## LiRhV2O6 (space group No. 58)
r2SCAN results
net magnetization: 0.20 μB/atom

## Li3MgNi4O8 (space group No. 2)
r2SCAN results
net magnetization: 0.06 μB/atom

## Mn5Sb3O16 (space group No. 2)
r2SCAN+rVV10 results
net magnetization: 0.75 μB/atom

## MnO (space group No. 38)
r2SCAN+U results
net magnetization: 0.00 μB/atom

## CrMn2Fe2B5 (space group Cmcm)
PBE results
net magnetization: 0.74 μB/atom

## K3SbS4 (space group No. 217)
HSE06 results
net magnetization: 0.00 μB/atom

## Na2AuAs (space group P3121)
r2SCAN results
net magnetization: 0.00 μB/atom

## ThHfPt2 (space group No. 11)
r2SCAN results
net magnetization: 0.00 μB/atom